DFT results

Within ωB97M-V//ωB97X-D3(BJ), gaseous Zr(MeCp)2Me (name: methylbis(methylcyclopentadienyl)zirconium) is found to have a ΔE for cation relaxation from the neutral equilibrium structure of -0.04 eV. one Kr atom on free-standing monolayer h-BN with a four-atom hole (one N and its three neighbours) whose 6 rim atoms are replaced by O (at its physisorption site) was studied in r2SCAN+rVV10, where its distance d from the membrane midplane equals 2.50 Å, its lateral dist. to defect center equals 0.02 Å, its atoms-in-molecules (Bader) charge of the krypton atom equals 0.00 e, its closest Kr···O contact distance between guest and sheet equals 3.57 Å, its maximum atomic displacement in the sheet equals 0.03 Å and its total magnetic moment equals 0.00 μ_B. MoCl5 adsorbed on F/NH-terminated amorphous Si3N4 (4.3 F nm⁻², 4.3 NH nm⁻²) (supercell area of 1.16 nm²) was studied in rev-vdW-DF2//r2SCAN+rVV10 (remark: not checked against measurements; one patch of a glass that a learned potential made; the slab has a lower form), where its adsorption energy for molecular (undissociated) adsorption, negative if favourable equals -0.82 eV. Within RPBE//rev-vdW-DF2, the reaction CO2* → CO* + O* on Si-terminated CoSi2(111) precovered with 3.6 CO per nm² (1.12 nm² cell) is found to have an intrinsic activation energy of the surface step, from the adsorbed reactant of 0.70 eV, a reverse activation energy relative to the separately adsorbed products of 0.34 eV and an ETS(covered) − ETS(clean), both relative to the gas phase of -0.05 eV. Within PW6B95-D3(BJ)//ωB97X-D3(BJ), the pre-reactive complex for gas-phase ligand exchange between Nb(CH3)3Cl2 and AlH3 to form NbH(CH3)2Cl2 and AlH2(CH3) (multiplicity: singlet) (remark: not checked against measurements) is found to have a H_rel (298 K, separated reactants as zero) of -108.7 kJ mol⁻¹. A Zn atom (neighbours O at 1.94, 1.95 and 2.01 Å; nearest metal Ga at 2.90 Å; 1.91 Å from the defect) at an O vacancy (charge +1; the missing O was bonded to 2 Ga and 2 Zn; nearest metals Ga at 1.6 Å, Zn at 1.9 Å, Zn at 2.4 Å, Ga at 2.4 Å and Zn at 3.5 Å) in amorphous-phase InGaZnO4 was studied in r2SCAN meta-GGA (remark: not checked against measurements; a learned potential made the glass; the isotropic part lacks core polarization; this form is never the stable one in HSE06), where its isotropic value of the ⁶⁷Zn hyperfine A tensor equals 204 MHz, its ⁶⁷Zn hyperfine tensor eigenvalue closest to zero equals 193 MHz, its ⁶⁷Zn hyperfine coupling Ayy (intermediate-magnitude principal value) equals 197 MHz and its ⁶⁷Zn HFC tensor principal value of greatest magnitude equals 222 MHz. Within rev-vdW-DF2, WCl* dissociation to W* and Cl* on the W(110) surface (remark: this method missed its lab check) is found to have an intrinsic activation energy of the surface step, from the adsorbed reactant of 0.47 eV. A surface Mo atom (bonded to 2 H, O and 10 Mo, and to B of the adsorbate; 1.1 Å below the adsorbate-free surface's top heavy atom) beside reacted B2H6 (split into B2H5 (on Mo and O) and H (on Mo)) on Mo(110) surface with a 1/2 ML (2×1) oxygen overlayer in threefold sites (at a coverage of 0.89/nm²) was studied in r2SCAN on r2SCAN+rVV10 geometries (remark: other products may be lower), where its initial-state Bader charge of Mo (no core hole) equals 0.46 e and its final-state Bader charge of Mo, including the core-hole charge equals 0.00 e. An O atom (bonded to 3 Ga; 3.38 Å from the defect) at an O vacancy (charge +2; the missing O was bonded to 1 In and 2 Ga; nearest metals Ga at 2.0 Å, In at 2.4 Å, Ga at 2.5 Å, Ga at 3.4 Å and Ga at 3.7 Å) in a-InGaO (In:Ga = 1:5) was studied in LAK on r2SCAN geometries (remark: such values missed their lab check; a learned potential made the glass; the structure isn't a minimum in HSE06; includes a lasting rearrangement of the glass), where its ¹⁷O NMR quadrupolar coupling parameter C_Q equals 5.36 MHz. the gas-phase dissociative ionization e⁻ + TaCl(OMe) → Ta(OMe) + Cl⁺ + 2 e⁻ was studied in B2GP-PLYP-D3(BJ)//ωB97X-D3(BJ) (remark: not checked against measurements; a ground state's spin is unsure; spin-contaminated), where its thermochemical threshold at 0 K equals 18.36 eV. RuO4 adsorbed on amorphous Al2O3 (F: 7.2 nm⁻²) (0.90 intact molecules per nm²) was studied in ωB97M-V//r2SCAN+rVV10 (remark: not checked against measurements; one small patch, and a learned potential made the glass; the surface is metastable, as it has a lower form), where its adsorption energy E_ads (negative = exothermic) equals -0.88 eV. Within RPBE//rev-vdW-DF2, CO adsorbed on Ru(0001) with an Cl precoverage of 5.9 nm⁻² (A = 1.02 nm²) (remark: the same calculation in rev-vdW-DF2 missed its lab check on clean surfaces) is found to have an E_ads (negative if bound) of -1.50 eV and an adsorption energy relative to that on the clean surface (positive = destabilized) of 0.15 eV.